4H-SiC (P63mc), C on Si's site next to Cl on C's site, 4H polytype, charge 0, spin 1/2, on the hexagonal site of C and the quasi-cubic site of Si, about Cs symmetry, nucleus: Cl with 3 Si at 2.18 to 2.51 Å, part of the defect, 2.51 Å from the atom with the most spin by r²SCAN on HSE06 geometries -> ³⁵Cl NQCC 25.8 MHz, integrated spin magnetization in the atom's Voronoi volume 0.018 electrons
alpha-Al2O3 (R-3c), Cl on O's site next to Ge on Al's site, charge -1, spin 1/2, about C1 symmetry, nucleus: Cl with 3 Al at 2.12 to 2.22 Å and 1 Ge at 2.65 Å, part of the defect, 2.65 Å from the atom with the most spin by r²SCAN on HSE06 geometries (remark: the sign means little, as η is near 1) -> ³⁵Cl NQCC 16.4 MHz